{"formula": "ZnMn2O3", "sg": "C2/m", "xc": "r2SCAN meta-GGA", "net moment [μB per atom]": 0.0}
{"formula": "Lu6ThZr20C26", "sg": "Fm-3m", "xc": "r2SCAN meta-GGA", "volume [Å³ per atom]": 14}
{"formula": "TaS2Br2", "sg": "C2/m", "xc": "r2SCAN+rVV10", "volume [Å³ per atom]": 24}
{"formula": "La4Y2Cu3P3O6", "sg": "Cmc21", "xc": "the study of doping limits (r2SCAN, against HSE06's band edges)", "p-type doping limit above the valence-band top [eV]": -0.85, "n-type doping limit below the conduction-band bottom [eV]": 0.52}